Formula & Space group & Theory & Result \\
\hline
tetragonal BaC2 & I4/mmm & r2SCAN + SOC & SOC-induced valence-band spin splitting 0.00 meV; valence-band spin-splitting coefficient α 0.00 eV Å; spin-orbit-induced spin splitting in the conduction band 0.00 meV; k-linear conduction-band spin-splitting coefficient 0.00 eV Å \\
orthorhombic LaBiGeO₅ & Pbca & r2SCAN + SOC & SOC-induced valence-band spin splitting 0.00 meV; valence-band spin-splitting coefficient α 0.00 eV Å; spin-orbit-induced spin splitting in the conduction band 0.00 meV; k-linear conduction-band spin-splitting coefficient 0.00 eV Å \\
Lu6Ge4O17 & P2/c & r2SCAN + SOC & SOC-induced valence-band spin splitting 0.00 meV; valence-band spin-splitting coefficient α 0.00 eV Å; spin-orbit-induced spin splitting in the conduction band 0.00 meV; k-linear conduction-band spin-splitting coefficient 0.00 eV Å \\
rhombohedral CaPb(CO₃)₂ & R-3 & r2SCAN + SOC & SOC-induced valence-band spin splitting 0.00 meV; valence-band spin-splitting coefficient α 0.00 eV Å; spin-orbit-induced spin splitting in the conduction band 0.00 meV; k-linear conduction-band spin-splitting coefficient 0.00 eV Å \\
monoclinic C₁₂H₁₇OP & P2₁ & r2SCAN + SOC & SOC-induced valence-band spin splitting 0.00 meV; spin-orbit-induced spin splitting in the conduction band 0.00 meV \\
monoclinic Cs₂Pt(CN)₄Cl₂ & C2/c & r2SCAN + SOC & SOC-induced valence-band spin splitting 0.00 meV; valence-band spin-splitting coefficient α 0.00 eV Å; spin-orbit-induced spin splitting in the conduction band 0.00 meV; k-linear conduction-band spin-splitting coefficient 0.00 eV Å \\
rhombohedral PbNb₂O₆ & R3 & r2SCAN + SOC & SOC-induced valence-band spin splitting 0.00 meV; spin-orbit-induced spin splitting in the conduction band 0.00 meV \\
tetragonal Ac₃MoN₅ & I4/mcm & r2SCAN + SOC & SOC-induced valence-band spin splitting 0.00 meV; valence-band spin-splitting coefficient α 0.00 eV Å; spin-orbit-induced spin splitting in the conduction band 0.00 meV; k-linear conduction-band spin-splitting coefficient 0.00 eV Å \\
RbLiMgSe2 & C2/m & r2SCAN + SOC & SOC-induced valence-band spin splitting 0.00 meV; valence-band spin-splitting coefficient α 0.00 eV Å; spin-orbit-induced spin splitting in the conduction band 0.00 meV; k-linear conduction-band spin-splitting coefficient 0.00 eV Å \\
monoclinic C₂H₇NS & Cc & r2SCAN + SOC & SOC-induced valence-band spin splitting 0.00 meV; valence-band spin-splitting coefficient α 0.05 eV Å; spin-orbit-induced spin splitting in the conduction band 1 meV \\
trigonal Rb₃LuSb₂O₆ & P-3m1 & r2SCAN + SOC & SOC-induced valence-band spin splitting 0.00 meV; valence-band spin-splitting coefficient α 0.00 eV Å; spin-orbit-induced spin splitting in the conduction band 0.00 meV; k-linear conduction-band spin-splitting coefficient 0.00 eV Å \\
monoclinic Ba(SCN)₂ & C2/c & r2SCAN + SOC & SOC-induced valence-band spin splitting 0.00 meV; valence-band spin-splitting coefficient α 0.00 eV Å; spin-orbit-induced spin splitting in the conduction band 0.00 meV; k-linear conduction-band spin-splitting coefficient 0.00 eV Å \\